Calculated properties

RPBE on r²SCAN+rVV10 geometries predicts that single Zn atom on freestanding single-vacancy (SV) graphene, one C atom removed (remark: the same calculation in r2SCAN+rVV10 missed its lab check) has an adsorption energy at the most stable site, relative to the isolated atom (positive = bound) of 0.73 eV, a saddle-point energy for permeation relative to the free atom of 1.26 eV, an energy of the lowest-energy site referenced to the adatom on the pristine sheet of -0.83 eV and a transition-state energy for passing through the sheet, relative to an adatom on the pristine sheet of 1.16 eV.